β-Sn3N4 (P63/m) (+3% biaxial strain in the (0001) plane) was studied in r2SCAN+D3(BJ) (remark: without LO-TO splitting), where its highest Γ-point phonon frequency equals 750 cm-1.